Simulation summary

compound & case & method & remark & Ea,app (from the gas-phase reactant) [eV] \\
\hline
reaction Ru(C2H5)Cp(CO)2* → RuCp(CO)2* + C2H5* on Ru(10-15) precovered with 8.9 O per nm² & 1.69 nm² cell & RPBE//rev-vdW-DF2 & the layer has a lower arrangement that the search missed; the program warned about an electronic state; the layer rearranges into a higher form than its reference, and a lower one may exist; the search may have missed a lower arrangement of the layer & 1.15 \\
HCOOH(ads) → CHOH(ads) + O(ads) on Mo(110) at a PF3 precoverage of 3.6 nm⁻² & 1.12 nm² cell & RPBE//rev-vdW-DF2 & any barrier to entering the layer is left out & -0.38 \\